Simulation summary

Calculations on lithium magnesium sulfide (Li2Mg2S3) (R-3m) with time-dependent r2SCAN yield a position of the main maximum of −Im(1/ε) in TD-DFT of 17.9 eV.
With r2SCAN, we obtain for lithium bismuth oxide (LiBiO2) (P2/c) a mode-averaged longitudinal polar-optical phonon energy of 59 meV.
With r2SCAN, of the electrons alone, at long wavelengths, we obtain for rhodium tantalum oxide (RhTaO4) (I41md) an index of refraction (n) of 2.756 and a Δn of 0.078.
With r2SCAN+rVV10, we obtain for magnesium mercury selenide (MgHgSe2) (I-42d) a mass density of 5.79 g/cm^3, an E_compound − E_competing phases of 36 meV per atom and a cohesion energy of 2.82 eV atom⁻¹.